{"formula": "MoSSe bilayer undergoing AbA BcB → AbA CaC interlayer sliding, layers Se-Mo-S (lower) and S-Mo-Se (upper) counted from the bottom", "case": "under a normal load of 4 GPa, stacking sequence read from the bottom, uppercase = anion", "xc": "optB86b-vdW", "remark": "the same calculation in r2SCAN+rVV10 missed its lab check; sensitive to the choice of valence shells", "shear domain wall width (Frenkel-Kontorova model) [nm]": 2.44}
{"formula": "WSSe bilayer undergoing AbA BcB → AbA CaC interlayer sliding, layers S-W-Se (lower) and Se-W-S (upper) counted from the bottom", "case": "-2% in-plane biaxial strain, sites labeled bottom to top, uppercase for anions and lowercase for cations", "xc": "r2SCAN+rVV10", "remark": "this method missed its lab check", "shear domain wall width (Frenkel-Kontorova model) [nm]": 5.15}